Computed values

hexagonal perovskite Ba₅Nb₄O₁₅, at 300 K by r2SCAN -> wavenumber below which vibrational modes carry 50% of the heat current 49 1/cm, wavenumber below which vibrational modes carry 90% of the heat current 252 1/cm